Formula, Symmetry, Method, Remark, Ratio of maximum to minimum directional lattice thermal conductivity at room temperature from the Boltzmann transport equation with the r2SCAN functional, "Lattice thermal conductivity along the least conductive direction at room temperature (BTE, r2SCAN) [W/mK]", "Isotropic average of the lattice thermal conductivity tensor at room temperature (Boltzmann transport, r2SCAN meta-GGA) [W/mK]"
manganese aluminate spinel, No. 227, Boltzmann equation in r²SCAN, without scattering by spins, 1.00, 17.30, 17.30